Lu8 Na6 O18 in P2$_1$/c, #14 / r2SCAN / bulk modulus K: 107 GPa
Cs2 Sn1 Te6 Zn3 in C2/c, #15 / r2SCAN+rVV10 / G: 9 GPa / E: 25 GPa
BaCeN2 in R-3m / r2SCAN / ΔH$_f$: -1.2 eV/atom
TlSe-type thallium indium ditelluride, temperature: 300 / PBEsol / c-axis lattice thermal conductivity at 300 K (BTE, PBEsol): 0.83 W/(m·K) [observed: thermal conductivity 0.5 W/(m K) (TlSe type)]